According to PET-OMat-S (machine-learned potential), monoclinic FeNb2Ti2V (#12) has a bulk modulus B0 of 161 GPa.